With DFT-PBEsol, we obtain for the solute Pt on the (110) surface of Mo (molybdenum) (Im-3m) (substitutional Pt on a top-layer Mo site at the step foot of unreconstructed vicinal (5 4 -1), 11.5 Å wide terraces, one Pt every 8.1 Å along the [1-11] step direction) a z − z(unrelaxed step edge) of -1.94 Å, a lateral position relative to the bulk-terminated step edge (lower-terrace side positive) of 1.54 Å and a minimum Pt-Mo distance of 2.64 Å.

Calculations on adsorbed atomic Cl on the (110) surface of W (tungsten) (Im-3m) (Cl adsorbed at the step and coordinated to 2 W in the edge row and 1 W in the terrace, on unreconstructed stepped (5 4 -1) with 11.6 Å terraces and steps parallel to [1-11], one Cl every 8.2 Å along the step) with DFT-PBEsol yield a z − z(unrelaxed step edge) of 1.81 Å, a lateral position relative to the bulk-terminated step edge (lower-terrace side positive) of -0.69 Å and a minimum Cl-W distance of 2.46 Å.